First-principles data

## BaLuFe2O5 [#123]
GGA-PBEsol results
cell volume per atom: 12 Å³/atom

## TaW7 [#12]
EAM (force field) results
Voigt–Reuss–Hill shear modulus: 144.8 GPa
VRH Young's modulus: 373.0 GPa
ΔE (vs. Immm phase): -6.47 meV per atom
Poisson's ratio (Voigt–Reuss–Hill average): 0.288
aggregate compressional wave velocity VP: 5.062 km/s
polycrystalline transverse sound velocity: 2.764 km/s